Simulation summary

C22H32N2NiO10 [P1] by r2SCAN+rVV10 => first-neighbor distance r(H–O) 0.98 Å, first-neighbor distance r(H–C) 1.08 Å, first-neighbor distance r(C–O) 1.25 Å, minimum C–C interatomic distance 1.38 Å, first-neighbor distance r(N–C) 1.47 Å, first-neighbor distance r(Ni–O) 2.04 Å
Zr8Ag [I4/mmm] by r2SCAN meta-GGA => Zr 4d PDOS at EF (states/eV/Zr atom) 1.48, Ag 4d PDOS at EF (states/eV/Ag atom) 0.083
LaRuRh2B [P4/mmm] by r2SCAN meta-GGA => intensity reflection coefficient at 450 nm 54 %, intensity reflection coefficient at 550 nm 50 %, intensity reflection coefficient at 633 nm 46 %, intensity reflection coefficient at 650 nm 46 %
RbTmBeS3 [Cmcm] by r2SCAN meta-GGA => hole effective mass along the a axis 0.33 m0, effective hole mass along the crystallographic c axis 4.3 m0, hole effective mass along b 7.8 m0